Computed values

orthorhombic MgPtZn<sub>3</sub> (Cmcm) / r2SCAN meta-GGA / average QTAIM atomic volume of Mg: 7.3 Å3 / average QTAIM atomic volume of Pt: 24.9 Å3 / average QTAIM atomic volume of Zn: 16.2 Å3
orthorhombic YCuSn (Pnma) / r2SCAN meta-GGA / number of electrons in occupied 5p states per Sn atom: 3.4 / tin 5p band centre (filled states only, Fermi level at zero): -2.70 eV